compound	space group	theory	remark	E_form [eV per atom]
gallium aluminum antimonide (Ga4Al3Sb7)	R3m, no. 160	LDA	doubtful: it includes the strain energy of another functional's geometry	-0.12
Cs2GeCl3I3	R3m, no. 160	PBE	-	-1.36
GaAl3PSbAs2	Amm2, no. 38	vdW-DF2	doubtful: it includes the strain energy of another functional's geometry	-0.53
aluminum indium gallium oxide (Al2InGaO6)	P-6m2, no. 187	SCAN	doubtful: it includes the strain energy of another functional's geometry	-2.29